First-principles data

Formula & Space group & Method & Remark & Mixing energy relative to Na2CO3 and Li2CO3 in the P63/mmc structure [meV per atom] \\
\hline
Li3NaC2O6 & P-3m1, trigonal & HSE06 & doubtful: the cell and its end members may not have kept one structure & 36.09 \\